We ran r2SCAN+rVV10 on a free-standing (-111) film of 8 cation layers cut from monoclinic (P21/c) Hf0.5Zr0.5O2 (Hf and Zr in alternate planes, in-plane lattice relaxed, with areas as cut, bare) (remark: this method missed its lab check) and found that its (d_1,2 − d_bulk)/d_bulk for cation planes numbered from the face with higher E_vac is 0.7 %, its (d_2,3 − d_bulk)/d_bulk for cation planes numbered from the face with higher E_vac is 0.5 %, its (d_3,4 − d_bulk)/d_bulk for cation planes numbered from the face with higher E_vac is 0.4 %, its (d_4,5 − d_bulk)/d_bulk for cation planes numbered from the face with higher E_vac is 0.4 %, its (d_5,6 − d_bulk)/d_bulk for cation planes numbered from the face with higher E_vac is 0.5 % and its (d_6,7 − d_bulk)/d_bulk for cation planes numbered from the face with higher E_vac is 0.5 %. We ran LAK on r2SCAN geometries on a Zn atom (bonded to 4 O; 3.35 Å from the defect) at an O vacancy (charge 0; the missing O was bonded to 1 In, 1 Ga and 1 Zn; nearest metals Ga at 1.5 Å, Zn at 1.6 Å, In at 2.2 Å, Zn at 3.3 Å and Zn at 3.4 Å) in amorphous mixed oxide of indium, gallium and zinc in the atomic proportions 2:1:2 (remark: such values missed their lab check; a learned potential made the glass) and found that its ⁶⁷Zn quadrupolar coupling constant C_Q is -40.8 MHz.